Crystal & Space group & System & Theory & Work function φ [eV] \\
\hline
Mo$_6$WNb$_2$(100) & C2/m & 18.2 Å thick & HSEsol & 3.94 \\
Sn$_2$Al$_3$ZnCa$_3$(10$\bar{1}$0) & P$\bar{6}$2m & 12.6 Å thick & r²SCAN & 3.08 \\
Pd3AuSn & - & (001) film, about 9 Å thick (on the ordered crystal's own axes), with Sb for the outermost Sn & mTASK & 4.41 \\
CoZrHfSi$_2$(010) & C2/m & 7.7 Å thick & r2SCAN+rVV10 & 4.37 \\
LaIrZn & P-6m2 & (11-20) surface, 10.8 Å film & GAM & 3.47 \\
Ti3Nb2Ru5 & P2/m & (110) surface, 8.4 Å film & HISS & 3.58 \\
AgAu$_3$Sc$_2$(110) & P4mm & 7.4 Å thick & HSE & 4.12 \\
SrAu4ZnIn & - & (100) film, about 7 Å thick, with Cu for the outermost Au & HSE & 3.91 \\
AlZnY$_4$(101) & P4/mmm & 10.1 Å thick & GGA-PBEsol & 2.97 \\
Cu$_2$Y$_2$O$_5$(100) & C2/m & 11.5 Å thick & LDA & 5.41 \\
Y$_6$P$_5$As(010) & C2/m & 17.9 Å thick & GGA-PBEsol & 3.83 \\
NiCuLaGe$_2$(100) & P4/nmm & 8.4 Å thick & r2SCAN+rVV10 & 4.04 \\
LaPt4Zn2Al & R-3m & (10-10) surface, 3.7 Å film & r²SCAN & 3.54 \\
La3Pd & Cmcm & (110) surface, 11.0 Å film & HSE12 & 2.62 \\
W$_4$VSi$_{10}$(010) & Fmmm & 7.8 Å thick & HSE & 4.55 \\
CuDySi(11$\bar{2}$0) & P6$_3$/mmc & 6.1 Å thick & GGA-PBEsol & 4.03 \\
Ca4ZnAl & P4/mmm & (110) surface, 5.2 Å film & WC & 2.81 \\
BiCu$_3$Ba$_2$O$_6$(101) & P4/mmm & 11.0 Å thick & GGA-PBEsol & 3.50 \\
CuCaP$_2$ & - & (100)-oriented film, thickness ≈ 10 Å, indices referred to the ordered cell & TASK & 3.23 \\
InCuAu(100) & I4mm & 8.5 Å thick & optB88-vdW & 4.30 \\
ZrYN$_2$(110) & P4/mmm & 4.7 Å thick & GGA-PBEsol & 2.30 \\
Ni$_3$Fe$_7$ & - & (100)-oriented film, thickness ≈ 13 Å, indexed as {110} in the underlying cubic cell, Mn substituted for the outermost Fe & HSE & 4.03 \\
Ni$_2$Pt$_3$Co$_3$(010) & Immm & 9.3 Å thick & LDA & 5.11 \\
LaCaS$_2$ & - & (110)-oriented film, thickness ≈ 12 Å, indexed as {100} in the underlying cubic cell, Mg substituted for the outermost Ca & HSE & 2.39 \\